Computed values

formula  symmetry  system  theory  remark  result
monoclinic ZrO2  P21/c  Ag on Zr's site, charge +1, atom: O with 1 Ag at 2.00 Å and 2 Zr at 2.11 to 2.14 Å, 2.0 Å from the defect  r²SCAN  metastable, as the same atoms form a lower defect; the ground state's spin is unsure  ground-state q_Bader(O) -1.01 e
h-BN  P63/mmc  Be on B's site next to C on N's site, at the measured lattice, charge +1, spin 1/2, about Cs symmetry, nucleus: N with 3 B at 1.44 to 1.45 Å, 2.48 Å from the atom with the most spin, mean of 2 alike  HSE  -  ¹⁴N principal hyperfine coupling constant (smallest in magnitude) 1.94 MHz; ¹⁴N A-tensor eigenvalue of intermediate magnitude 2.14 MHz; ¹⁴N hyperfine A-tensor eigenvalue with the largest absolute value 6.76 MHz; core-polarization contribution to the ¹⁴N isotropic hyperfine coupling constant -1.47 MHz
hydroxylated (0001) face of wurtzite-phase ZnO with bridging OH at an areal density of 5.6 nm⁻²  -  band of the bend of OH bonded to Zn (one mode per cell) at the reacting site after the step O-H* + HfCl4 → O-HfCl3* + HCl, 1.1 nm² supercell  r2SCAN+rVV10  the slab has an unscreened polarization field; the product may have lower forms  weight of the assigned motion in the band 76 %
initially bare Cu2O(111), after adsorbing 9.7 HCl per nm²  -  removal of one surface atom as H2O(g), 1.24 nm² cell  HSE06//r2SCAN+rVV10  not checked against measurements; a rebuilt layer, which a real surface needn't reach; an upper bound  energy of removal at the most favourable site found, using surface ligands where any are needed 0.57 eV
non-crystalline In–Ga–Zn oxide with [In]:[Ga]:[Zn] = 1:1:2  -  O atom (bonded to 1 Ga and 2 Zn; 2.92 Å from the defect) at an O vacancy holding one H (charge +1; as H on metal; the missing O was bonded to 1 Ga and 2 Zn; nearest metals Ga at 1.9 Å, Zn at 1.9 Å, Zn at 2.5 Å, Ga at 3.3 Å and Zn at 3.4 Å)  r²SCAN  such values missed their lab check; a learned potential made the glass  ¹⁷O quadrupolar coupling constant C_Q 4.05 MHz; quadrupole asymmetry parameter η 0.42
clean GaAs(111)A-2×2  -  neutral Ge atom on Ga's site, 1.66 nm² cell  RPBE//r2SCAN+rVV10  r2SCAN+rVV10 missed its lab check  surface segregation energy from the fifth atomic layer (negative if favorable) -0.43 eV; energy change on moving the solute from the fifth to the third atomic layer (negative if favourable) -0.12 eV
monoclinic hafnium(IV) oxide  -  yttrium substitutional on hafnium next to a sulfur substitutional on oxygen (Y(Hf)–S(O)), charge -1, on the O site with 3 Hf at 2.04 to 2.14 Å, atom: Hf with 6 O at 2.05 to 2.28 Å and 1 S at 2.38 Å, 2.4 Å from the defect  PBEsol ΔSCF on r2SCAN geometries  such values missed their lab check, which had only other elements; the frozen core may make Hf's shifts 10 to 20% too large  Hf 4f core-level shift (CLS) referenced to the ideal bulk crystal -0.46 eV
wurtzite aluminium nitride  -  zinc substitutional on aluminum (Zn(Al)), charge +1, spin 1, about Cs symmetry, nucleus: Al with 4 N at 1.87 to 1.90 Å, 1.9 Å from the atom with the most spin, mean of 2 alike  HSE  the isotropic part lacks core polarization  ²⁷Al isotropic hyperfine coupling constant -12.6 MHz; axial part b of the aluminum-27 hyperfine interaction (A∥ = A_iso + 2b) 0.61 MHz
bare TiN(100) surface  -  etch step CH3Cl(g) → CH3 (on 1 Ti) + Cl (on 1 Ti) (CH3Cl breaking its C-Cl bond), surface unit cell of 1.16 nm²  r2SCAN+rVV10  not checked against measurements; its electronic state is in doubt  energy barrier from the adsorbed state 0.41 eV; transition state energy with respect to the separated reactants -0.15 eV; energy barrier for the back reaction 2.10 eV; effective barrier, defined as the largest rise from any state to a later state 0.41 eV
alpha-quartz SiO2  P3221  Ga on Si's site next to Mg on Si's site, charge 0, spin 1/2, about C1 symmetry, nucleus: Si with 4 O at 1.58 to 1.72 Å, 2.42 Å from the atom with the most spin  HSE  the isotropic part lacks core polarization  isotropic HFCC of ²⁹Si 12.2 MHz; anisotropic part b of the silicon-29 hyperfine interaction (where A∥ = a + 2b) -0.65 MHz
hafnium zirconate  Pc  yttrium substitutional on zirconium (Y(Zr)), polar orthorhombic phase, Hf and Zr in alternate (001) planes, charge 0, spin 1/2, about C1 symmetry, nucleus: O with 2 Hf at 2.05 to 2.28 Å and 1 Zr at 2.18 Å, 2.39 Å from the atom with the most spin  r2SCAN on HSE06 geometries  a lower, rearranged state exists; in a test radical the isotropic part was over 25% off the all-electron value  ¹⁷O A_iso -46.5 MHz; ¹⁷O anisotropic HFCC A_aniso (A∥ = A_iso + 2A_aniso) -45.3 MHz
HF-mediated In–P bond scission in the InP model cluster In(OH)2(H2O)-PH2 in water  -  1 further explicit water, etchant at 1 mol/L, an alternative to the lowest path found, a path on which the metal first binds the new group  r2SCAN-D4/SMD//B3LYP-D4  this method missed its lab check; the metal has fewer neighbors than in many solids, so may react far more easily than its film; the metal may hold too few waters; ωB97M-V's barriers on metals are below measured ones  overall free-energy barrier ΔG‡ (25 °C, largest climb from the reactants or any earlier minimum) 82.2 kJ/mol
the gas-phase dissociative electron attachment e⁻ + Sn(OEt)4 → Sn(OEt)3⁻ + OEt  -  -  r2SCAN-D4//ωB97X-D3(BJ)  not checked against measurements; a structure keeps a stray imaginary mode  thermochemical reaction threshold ΔE(0 K) -0.11 eV
fragmentation of surface-bound Ru(PF3)5 into surface-bound Ru(PF3)4 and PF3 on the (0001) face of ruthenium initially covered by 1.9 PF3/nm²  -  1.59 nm² surface supercell  optB88-vdW//rev-vdW-DF2  the same calculation in rev-vdW-DF2 missed its lab check on clean surfaces' barriers; the saddle is mainly another motion than the bond's breaking; the clean surface's value is doubtful; further bonds break past the saddle  TS energy shift, covered minus clean surface, gas-referenced -0.33 eV
MgSe8Zn7  F-43m  palladium substitutional on zinc (Pd(Zn)), ordered compound, not a random alloy, Wyckoff site 4b, 4 × Se at d_avg = 2.47 Å  DD-RSH-CAM  -  maximum stable charge state 1 e; lower limit of the stable charge states -1 e
diamond-cubic germanium  -  nitrogen on a lattice site next to carbon on a lattice site (N(Ge)–C(Ge)), spin-1/2 defect with charge 0, symmetry close to C3v, in the experimental host lattice  PBEsol on HSE06 geometries  -  total spin population on the C atoms 0.32 electrons; total spin population on the Ge atoms 0.66 electrons; total spin population on the N atoms 0.01 electrons